[DD-PBE0 + transition-state theory with r2SCAN prefactors] H at an interstitial site in amorphous In-W oxide (In:W = 5:1 at. ratio), 165-atom sample no. 1 (remark: a learned potential made the glass; the activation energy is too high, to judge by measurements on In-Ga-Zn oxides): log10 of the defect's diffusivity in cm²/s (at 100 °C, Fermi level at the conduction band minimum, with trapping at charge -1) = -22.5, log10 of the defect's diffusivity in cm²/s (at 200 °C, Fermi level at the conduction band minimum, with trapping at charge -1) = -18.0, log10 of the defect's diffusivity in cm²/s (at 300 °C, Fermi level at the conduction band minimum, with trapping at charge -1) = -15.0, log10 of the defect's diffusivity in cm²/s (at 400 °C, Fermi level at the conduction band minimum, with trapping at charge -1) = -12.9
[DD-PBE0 + transition-state theory with r2SCAN prefactors] interstitial H in amorphous In-Zn oxide (In:Zn = 2:1), 168-atom sample no. 4 (remark: a learned potential made the glass; the activation energy is too high, to judge by measurements): log10 of the defect's diffusivity in cm²/s (charge +1, at 100 °C) = -17.6, log10 of the defect's diffusivity in cm²/s (charge +1, at 200 °C) = -14.3, log10 of the defect's diffusivity in cm²/s (charge +1, at 300 °C) = -12.2, log10 of the defect's diffusivity in cm²/s (charge +1, at 400 °C) = -10.7
[HISS + transition-state theory with r2SCAN prefactors] O vacancy in amorphous In–Ga–O with a cation ratio In:Ga of 3:1, mean over samples (remark: a learned potential made the glass; not checked against measurements): log10 of the defect's diffusivity in cm²/s (charge +2, at 100 °C) = -22.2, log10 of the defect's diffusivity in cm²/s (charge +2, at 200 °C) = -17.7, log10 of the defect's diffusivity in cm²/s (charge +2, at 300 °C) = -14.8
[HSE06 (relaxed in HSE06) + transition-state theory with r2SCAN prefactors] H at an interstitial site in amorphous Ga-Zn oxide (Ga:Zn = 1:2 at. ratio), mean over samples (remark: a learned potential made the glass; the activation energy is too high, to judge by measurements): log10 of the defect's diffusivity in cm²/s (charge +1, at 100 °C) = -18.9, log10 of the defect's diffusivity in cm²/s (charge +1, at 200 °C) = -15.2
[DD-PBE0 + transition-state theory with r2SCAN prefactors] H at an interstitial site in amorphous In-Si oxide (In:Si = 14:1 at. ratio), 152-atom sample no. 4 (remark: a learned potential made the glass; the activation energy is too high, to judge by measurements on In-Ga-Zn oxides): log10 of the defect's diffusivity in cm²/s (charge +1, at 100 °C) = -15.3, log10 of the defect's diffusivity in cm²/s (charge +1, at 200 °C) = -12.4, log10 of the defect's diffusivity in cm²/s (charge +1, at 300 °C) = -10.5, log10 of the defect's diffusivity in cm²/s (charge +1, at 400 °C) = -9.2
[DD-PBE0 + transition-state theory with r2SCAN prefactors] O-vacancy defect in a-In-Ga-Zn-O of metal composition In:Ga:Zn = 1:3:6 (atomic), 154-atom sample no. 8 (remark: a learned potential made the glass; not checked against measurements): log10 of the defect's diffusivity in cm²/s (at 100 °C, Fermi level at the conduction band minimum, with trapping at charge 0) = -28.4
[DD-PBE0 + transition-state theory with r2SCAN prefactors] interstitial H in amorphous In-Si-Zn oxide (In:Si:Zn = 3:1:2), mean over samples (remark: a learned potential made the glass; the activation energy is too high, to judge by measurements on In-Ga-Zn oxides): log10 of the defect's diffusivity in cm²/s (charge +1, at 100 °C) = -17.6, log10 of the defect's diffusivity in cm²/s (charge +1, at 200 °C) = -14.2, log10 of the defect's diffusivity in cm²/s (charge +1, at 300 °C) = -12.0, log10 of the defect's diffusivity in cm²/s (charge +1, at 400 °C) = -10.5
[r2SCAN + transition-state theory] interstitial H in amorphous In2O3 (in cells of 150 atoms), 150-atom sample no. 2 (remark: a learned potential made the glass; the activation energy is too high, to judge by measurements on In-Ga-Zn oxides): log10 of the defect's diffusivity in cm²/s (charge +1, at 100 °C) = -20.8, log10 of the defect's diffusivity in cm²/s (charge +1, at 200 °C) = -16.8, log10 of the defect's diffusivity in cm²/s (charge +1, at 300 °C) = -14.1, log10 of the defect's diffusivity in cm²/s (charge +1, at 400 °C) = -12.3
[HSE06 + transition-state theory with r2SCAN prefactors] H interstitial in amorphous In-Hf-Zn-O (In:Hf:Zn = 3:1:2), 145-atom sample no. 3 (remark: a learned potential made the glass; the activation energy is too high, to judge by measurements on In-Ga-Zn oxides): log10 of the defect's diffusivity in cm²/s (charge +1, at 100 °C) = -18.5, log10 of the defect's diffusivity in cm²/s (charge +1, at 200 °C) = -14.9, log10 of the defect's diffusivity in cm²/s (charge +1, at 300 °C) = -12.6, log10 of the defect's diffusivity in cm²/s (charge +1, at 400 °C) = -11.0
[HSE06 + transition-state theory with r2SCAN prefactors] H at an interstitial site in amorphous In-Ga oxide (In:Ga = 1:5 at. ratio), 180-atom sample no. 1 (remark: a learned potential made the glass; the activation energy is too high, to judge by measurements): log10 of the defect's diffusivity in cm²/s (at 100 °C, Fermi level at the conduction band minimum, with trapping at charge -1) = -20.0
[DD-PBE0 + transition-state theory with r2SCAN prefactors] H at an interstitial site in amorphous Ga-Zn oxide (Ga:Zn = 1:1 at. ratio), mean over samples (remark: a learned potential made the glass; the activation energy is too high, to judge by measurements): log10 of the defect's diffusivity in cm²/s (at 100 °C, Fermi level at the conduction band minimum, with trapping at charge -1) = -27.1, log10 of the defect's diffusivity in cm²/s (at 200 °C, Fermi level at the conduction band minimum, with trapping at charge -1) = -21.6
[DD-PBE0 + transition-state theory with r2SCAN prefactors] H interstitial in amorphous In-Ga-Zn-O (In:Ga:Zn = 5:1:3), mean over samples (remark: a learned potential made the glass; the activation energy is too high, to judge by measurements): log10 of the defect's diffusivity in cm²/s (at 100 °C, Fermi level at the conduction band minimum, with trapping at charge -1) = -19.1, log10 of the defect's diffusivity in cm²/s (at 200 °C, Fermi level at the conduction band minimum, with trapping at charge -1) = -15.4, log10 of the defect's diffusivity in cm²/s (at 300 °C, Fermi level at the conduction band minimum, with trapping at charge -1) = -12.9
[HISS + transition-state theory with r2SCAN prefactors] O-vacancy defect in a-In-Ga-Zn-O of metal composition In:Ga:Zn = 3:1:1 (atomic), mean over samples (remark: a learned potential made the glass; not checked against measurements): log10 of the defect's diffusivity in cm²/s (charge +2, at 100 °C) = -21.9, log10 of the defect's diffusivity in cm²/s (charge +2, at 200 °C) = -17.4
[HSE06 (relaxed in HSE06) + transition-state theory with r2SCAN prefactors] O-vacancy defect in a-In-Ga-Zn-O of metal composition In:Ga:Zn = 3:1:2 (atomic), 168-atom sample no. 5 (remark: a learned potential made the glass; not checked against measurements; the highest saddle's energy is only estimated): log10 of the defect's diffusivity in cm²/s (at 100 °C, Fermi level at the conduction band minimum, with trapping at charge 0) = -15.6, log10 of the defect's diffusivity in cm²/s (at 200 °C, Fermi level at the conduction band minimum, with trapping at charge 0) = -12.5, log10 of the defect's diffusivity in cm²/s (at 300 °C, Fermi level at the conduction band minimum, with trapping at charge 0) = -10.5
[HSE06 (relaxed in HSE06) + transition-state theory with r2SCAN prefactors] interstitial H in amorphous InGaZnO4 (cooled at 270 K/ps), 168-atom sample no. 5 (remark: a learned potential made the glass; the activation energy is too high, to judge by measurements): log10 of the defect's diffusivity in cm²/s (charge +1, at 100 °C) = -14.1, log10 of the defect's diffusivity in cm²/s (charge +1, at 200 °C) = -11.6, log10 of the defect's diffusivity in cm²/s (charge +1, at 300 °C) = -9.9, log10 of the defect's diffusivity in cm²/s (charge +1, at 400 °C) = -8.8
[DD-PBE0 + transition-state theory with r2SCAN prefactors] H at an interstitial site in amorphous In-Sn oxide (In:Sn = 9:1 at. ratio), 153-atom sample no. 4 (remark: a learned potential made the glass; the activation energy is too high, to judge by measurements on In-Ga-Zn oxides): log10 of the defect's diffusivity in cm²/s (charge +1, at 100 °C) = -15.7, log10 of the defect's diffusivity in cm²/s (charge +1, at 200 °C) = -13.0, log10 of the defect's diffusivity in cm²/s (charge +1, at 300 °C) = -11.2, log10 of the defect's diffusivity in cm²/s (charge +1, at 400 °C) = -10.0
[HSE06 + transition-state theory with r2SCAN prefactors] H interstitial in amorphous In-Ga-Zn-O (In:Ga:Zn = 10:1:1), mean over samples (remark: a learned potential made the glass; the activation energy is too high, to judge by measurements): log10 of the defect's diffusivity in cm²/s (at 100 °C, Fermi level at the conduction band minimum, with trapping at charge -1) = -19.4, log10 of the defect's diffusivity in cm²/s (at 200 °C, Fermi level at the conduction band minimum, with trapping at charge -1) = -15.6, log10 of the defect's diffusivity in cm²/s (at 300 °C, Fermi level at the conduction band minimum, with trapping at charge -1) = -13.1, log10 of the defect's diffusivity in cm²/s (at 400 °C, Fermi level at the conduction band minimum, with trapping at charge -1) = -11.3
[HSE06 (relaxed in HSE06) + transition-state theory with r2SCAN prefactors] interstitial H in amorphous Sn-Zn oxide (Sn:Zn = 1:2), 154-atom sample no. 5 (remark: a learned potential made the glass; the activation energy is too high, to judge by measurements on In-Ga-Zn oxides): log10 of the defect's diffusivity in cm²/s (charge +1, at 100 °C) = -15.5, log10 of the defect's diffusivity in cm²/s (charge +1, at 200 °C) = -12.5, log10 of the defect's diffusivity in cm²/s (charge +1, at 300 °C) = -10.6, log10 of the defect's diffusivity in cm²/s (charge +1, at 400 °C) = -9.2
[r2SCAN + transition-state theory] H interstitial in amorphous In-Ga-Zn-O (In:Ga:Zn = 1:1:4), mean over samples (remark: a learned potential made the glass; the activation energy is too high, to judge by measurements): log10 of the defect's diffusivity in cm²/s (at 100 °C, Fermi level at the conduction band minimum, with trapping at charge -1) = -15.7, log10 of the defect's diffusivity in cm²/s (at 200 °C, Fermi level at the conduction band minimum, with trapping at charge -1) = -12.7, log10 of the defect's diffusivity in cm²/s (at 300 °C, Fermi level at the conduction band minimum, with trapping at charge -1) = -10.7
[HSE06 + transition-state theory with r2SCAN prefactors] H at an interstitial site in amorphous In-Zn oxide (In:Zn = 1:3 at. ratio), 153-atom sample no. 4 (remark: a learned potential made the glass; the activation energy is too high, to judge by measurements): log10 of the defect's diffusivity in cm²/s (charge +1, at 100 °C) = -14.4
[r2SCAN + transition-state theory] H at an interstitial site in amorphous Sn-Zn oxide (Sn:Zn = 1:1 at. ratio), 155-atom sample no. 4 (remark: a learned potential made the glass; the activation energy is too high, to judge by measurements on In-Ga-Zn oxides): log10 of the defect's diffusivity in cm²/s (at 200 °C, Fermi level at the conduction band minimum, with trapping at charge -1) = -13.7
[HISS + transition-state theory with r2SCAN prefactors] H interstitial in amorphous In-Ga-Zn-O (In:Ga:Zn = 5:1:6), 162-atom sample no. 2 (remark: a learned potential made the glass; the activation energy is too high, to judge by measurements): log10 of the defect's diffusivity in cm²/s (charge +1, at 100 °C) = -15.6, log10 of the defect's diffusivity in cm²/s (charge +1, at 200 °C) = -12.2, log10 of the defect's diffusivity in cm²/s (charge +1, at 300 °C) = -10.2, log10 of the defect's diffusivity in cm²/s (charge +1, at 400 °C) = -8.9
[HISS + transition-state theory with r2SCAN prefactors] O-vacancy defect in a-In-Ga-Zn-O of metal composition In:Ga:Zn = 1:2:1 (atomic), 171-atom sample no. 3 (remark: a learned potential made the glass; not checked against measurements; corrected for the glass's own relaxation): log10 of the defect's diffusivity in cm²/s (charge +2, at 100 °C) = -22.8, log10 of the defect's diffusivity in cm²/s (charge +2, at 200 °C) = -18.7, log10 of the defect's diffusivity in cm²/s (charge +2, at 300 °C) = -16.0, log10 of the defect's diffusivity in cm²/s (charge +2, at 400 °C) = -14.1
[HSE06 + transition-state theory with r2SCAN prefactors] H interstitial in amorphous In-Ga-Mg-O (In:Ga:Mg = 1:1:1), 154-atom sample no. 5 (remark: a learned potential made the glass; the activation energy is too high, to judge by measurements on In-Ga-Zn oxides): log10 of the defect's diffusivity in cm²/s (charge +1, at 100 °C) = -26.1, log10 of the defect's diffusivity in cm²/s (charge +1, at 200 °C) = -20.5, log10 of the defect's diffusivity in cm²/s (charge +1, at 300 °C) = -16.9, log10 of the defect's diffusivity in cm²/s (charge +1, at 400 °C) = -14.3